Calculated properties

Fe2Rh5AuAl4 [I4/mmm]
functional: GGA-PBEsol
remark: doubtful: the cell and its end members may not have kept one structure
ΔE_mix vs. P4/mmm FeRh3Al2 and P4/mmm FeAu3Al2: 49.90 meV atom⁻¹